DFT results

| formula | symmetry | case | functional | remark | defect formation enthalpy ΔH_f [eV] |
|---|---|---|---|---|---|
| Fe2Ge3 | P-4c2 | neutral carbon in an interstitial position, supercell of 40 atoms, under germanium-rich conditions | SevenNet-l3i5 (machine-learned potential) | - | 2.5 |
| SrSnP2O8 | P-3 | neutral hydrogen in an interstitial position, 36-atom cell, chemical potentials of the pure elements | SevenNet-0 (machine-learned potential) | - | 0.1 |
| HfPdZn2 | F-43m | neutral zinc monovacancy (next to 4 Hf and 4 Zn), 32-atom cell, chemical potentials of the pure elements | GGA-PBEsol | - | 0.7 |
| Sr2CaPbSe4 | P2/m | neutral Ca-on-Pb antisite, 32-atom cell, from the pure elements | r2SCAN+SOC | - | -3.6 |
| SrCaSi | P31m | neutral calcium-on-strontium antisite defect, 27-atom cell, chemical potentials of the pure elements | PBEsol+D3(BJ) | doubtful: it includes the strain energy of another functional's geometry | 0.2 |
| Zr3Ta5C8 | Cm | neutral Ta vacancy (site 4 of 5), 48-atom cell, from the pure elements | GGA-PBEsol | - | 6.3 |
| Ta4Nb3VC8 | P2/m | neutral tantalum monovacancy (site 1 of 3), 32-atom cell, chemical potentials of the pure elements | GGA-PBEsol | - | 4.7 |
| SrAuZnGa2 | I-4m2 | neutral gold monovacancy, 25-atom cell, chemical potentials of the pure elements | MACE-MPA-0 (machine-learned potential) | - | 1.4 |
| Sc3HfCu2 | P4/mmm | neutral copper monovacancy, 24-atom cell, chemical potentials of the pure elements | PET-MAD-S 1.6 (machine-learned potential) | - | 1.2 |
| MnFe5Pd3Ni3 | Cm | neutral Ni vacancy (site 3 of 3), 36-atom cell, from the pure elements | GGA-PBEsol | - | 2.2 |
| CaPtAs | P-6m2 | neutral calcium monovacancy, 24-atom cell, chemical potentials of the pure elements | AM05 | doubtful: it includes the strain energy of another functional's geometry | 4.2 |
| Pb4Cd3SeTe6 | P-1 | neutral hydrogen in an interstitial position, 28-atom cell, chemical potentials of the pure elements | DFT-LDA | - | 0.8 |
| Pt7PdGe2Si6 | Pm | neutral platinum self-interstitial, 32-atom cell, chemical potentials of the pure elements | AM05 | doubtful: it includes the strain energy of another functional's geometry | 1.2 |
| SiGe5N8 | Pm | neutral silicon-on-germanium antisite defect (site 2 of 5), 28-atom cell, chemical potentials of the pure elements | GGA-PBEsol | - | -2.4 |
| ZrNiCu4 | F-43m | neutral zirconium monovacancy, 24-atom cell, chemical potentials of the pure elements | SevenNet-0 (machine-learned potential) | - | 2.8 |
| TiGeO4 | Cmmm | neutral titanium-on-germanium antisite defect, 24-atom cell, chemical potentials of the pure elements | r²SCAN | - | -4.3 |
| Cs2LiYI6 | Fm-3m | neutral lithium monovacancy, 40-atom cell, chemical potentials of the pure elements | AM05 | doubtful: it includes the strain energy of another functional's geometry | 2.7 |
| NbTi3O8 | Pmm2 | neutral Ti interstitial, 24-atom cell, from the pure elements | rev-vdW-DF2 | doubtful: it includes the strain energy of another functional's geometry | 1.4 |
| Cs2AsTe3 | P2_1/c | neutral cesium monovacancy (7-fold site), 24-atom cell, chemical potentials of the pure elements | r2SCAN+D3(BJ) | - | 3.3 |
| MgCu9In2 | C2/m | neutral indium-on-copper antisite defect (site 3 of 3), 36-atom cell, chemical potentials of the pure elements | GGA-PBEsol | doubtful: it relaxed to a cell whose proportions differ from the given one's by over 8% | 0.4 |
| Pb3Hf2SnO9 | P3m1 | neutral hafnium monovacancy (site 2 of 2), 30-atom cell, chemical potentials of the pure elements | GGA-PBEsol | - | 16.0 |
| Sr2Pd3AgBi4 | P-4m2 | neutral palladium-on-bismuth antisite defect (site 3 of 3), 30-atom cell, chemical potentials of the pure elements | BEEF-vdW | doubtful: it includes the strain energy of another functional's geometry | 0.8 |
| CeC3O6H3 | R3m | neutral carbon self-interstitial, 26-atom cell, chemical potentials of the pure elements | GGA-PBEsol | - | 2.8 |
| V3C2Si | P6_3/mmc | neutral carbon monovacancy, 48-atom cell, chemical potentials of the pure elements | GGA-PBEsol | - | 0.8 |